Simulation summary

| crystal | space group | case | method | result |
|---|---|---|---|---|
| trigonal AlBiHK | P3m1 | - | GGA-PBEsol | bulk modulus 24 GPa |
| MgTi3Pt4 | R-3m | on the lattice of MgTi3Co4 | r²SCAN | electronic DOS in a window of about ±0.2 eV centered on the Fermi energy 0.715 states/eV per atom |